First-principles data

PBEsol + Boltzmann transport with a constant mean free path gives InTe (space group Fm-3m) (r2SCAN structure) (remark: the same calculation in r2SCAN missed its lab check; without dispersion, so weakly bound layers or chains may lie too far apart) an ordinary R_H at 295 K (low-field limit, negative if electron-like) of -3.59 ×10⁻¹⁰ m³/C.
PBEsol + Boltzmann transport with a constant relaxation time gives ordered Mg₀.₇₅Hg₀.₂₅ (space group R32, rhombohedral) (r2SCAN structure) (remark: the same calculation in r2SCAN missed its lab check on Hall coefficients for a constant mean free path; the mean Hall coefficient's sign depends on the scattering that is assumed) an ordinary Hall coefficient R_0 at 295 K in a weak field parallel to a (negative for electron-like carriers) of 0.062 ×10⁻¹⁰ m³/C, an initial slope dρ_H/dB of the ordinary Hall resistivity at 295 K for B ∥ c (negative if electron-like) of 2.14 ×10⁻¹⁰ m³/C and a direction-averaged initial slope dρ_H/dB of the ordinary Hall resistivity at 295 K (negative if electron-like) of 0.756 ×10⁻¹⁰ m³/C.